Computed values

- Si4GeSn3 [Cmm2], +1.5% biaxial strain in the (001) plane: HSE06 volume 25.9 A^3/atom
- Pt2YB2C [No. 139]: r²SCAN-L ΔHf -0.64 eV atom⁻¹
- Ta2SrSO5 [No. 8]: HSE06 (remark: doubtful: the cell and its end members may not have kept one structure) mixing energy relative to SrTa2O6 and SrTa2S6 in the P-31m structure 12.45 meV/atom
- Hg4CdSe2Te3 [No. 160]: PBE0 volume 32.8 A^3/atom
- Y4SiGe3O14 [No. 6]: r2SCAN total (electronic + ionic) dielectric constant 9.8
- Sc2N [No. 186]: r2SCAN phonon-limited basal-plane resistivity at 300 K 35.31 uOhm cm, phonon-limited electrical resistivity ρc at 300 K 56.67 uOhm cm, electron-phonon coupling constant λ 0.318, electron mean free path (EMFP) at 300 K 4.322 nm
- Ga2NSb [Cm]: PBEsol density of states N(E) averaged over approximately EF ± 0.2 eV 0.186 states/eV per atom
- AlGa2N3 [No. 156]: rVV10 volume 11.6 A^3/atom
- ZrTa2C2Si [No. 107]: HISS calculated band-gap energy 0.00 eV
- InB4P3As2 [Imm2]: HSE06 ρ_calc 4.549 g/cm³, average nearest-neighbor distance ⟨dNN⟩ 2.042 Å, a-axis lattice constant 3.407 Å, length of lattice vector b 17.34 Å, lattice constant c 4.951 Å, ⟨d⟩ from the B site to its 4 NNs 2.054 Å
- InSc2N3 [No. 12]: r²SCAN+D3(BJ)-ATM ΔHf -1.47 eV atom⁻¹
- PtMoO4 [No. 109], on the lattice of MnPtO4: MACE-MPA-0 (machine-learned potential) (remark: without LO-TO splitting) maximum zone-center phonon frequency (no LO-TO splitting) 681 cm^-1
- In4C3 [No. 166]: HSE06 volume 16.8 A^3/atom
- InLuRb2I6 [No. 225]: LDA hole effective mass mh* harmonically averaged over directions 0.475 m0
- Al5In2As4P3 [No. 160], +0.5% biaxial strain in the (0001) plane: PBEsol (remark: doubtful) total (electronic + ionic) dielectric constant 12.2
- NiRhF6 [R-3]: sX-LDA maximum local spin moment 1.847 μ_B